DFT results

DFT-PBE run on Sn4S5Se3 [R3m], -0.8% biaxial strain in the (0001) plane (remark: doubtful) finished: hole mass (harmonic mean over directions) = 1.044 m_e
DFT-PBE run on Heusler LuCu2In, under 5 GPa pressure (remark: without LO-TO splitting) finished: highest zone-center phonon frequency = 169 cm⁻¹
DFT-PBEsol run on TiCoSi [P-62m, no. 189], uniaxially strained by +0.75% along [0001] finished: volume = 12.7 Å³ per atom
DFT-r2SCAN run on tellurium (Te) [Pm-3m, no. 221], -3% strain along [110], no Poisson relaxation finished: mean distance to the nearest neighbour = 3.139 Å, shortest distance from Te to its first shell of neighbours = 3.139 Å, longest distance from Te to its first shell of neighbours = 3.187 Å
DFT-PBE run on elemental tin (Sn) [P6_3/mmc, no. 194] (remark: without LO-TO splitting) finished: highest zone-center phonon frequency = 180 cm⁻¹ [experiment: Sn (β-Sn, I41/amd): highest zone-centre phonon = 132.5 cm⁻¹ (Γ5 mode, neutron scattering)]
rev-vdW-DF2 run on HfSnS4 [P-3m1, no. 164], +1.6% strain along [11-20], no Poisson relaxation finished: hole mass (harmonic mean over directions) = 0.774 m_e, energy relative to the unstrained cell = 2.161 meV/atom, uniaxial stress, positive in tension = 2.030 GPa
PBE0 run on Cd3SSe2 [I-4m2, no. 119] finished: calculated smallest direct gap = 2.343 eV
DFT-r2SCAN run on ZrV3N4 [Pm-3m, no. 221], same cell size and shape as Hf3ZrN4 finished: calculated band gap = 0.00 eV
HSE06@PBE run on AgBiO2 [C2/m, no. 12], uniaxially strained by +2.4% along [001] finished: calculated band gap = 2.38 eV
PET-MAD-S 1.6 (machine-learned potential) run on AgZnBiS4 [I-4, no. 82], under 0.5 GPa pressure finished: volume = 25.1 Å³ per atom
DFT-PBEsol run on Co2NiSi6 [C2/m, no. 12], ordered, space group Immm finished: lattice constant a = 6.523 Å, lattice constant b = 11.28 Å, lattice constant c = 3.769 Å, density = 5.059 g/cm³, mean distance to the nearest neighbour = 2.297 Å
DFT (LDA) run on SrHfCu10 [P6/mmm, no. 191] (remark: without LO-TO splitting) finished: highest zone-center phonon frequency = 359 cm⁻¹